DFT results

* Ir2InP2 (I4/mmm), (001) surface: r2SCAN+rVV10 work function φ 3.9 eV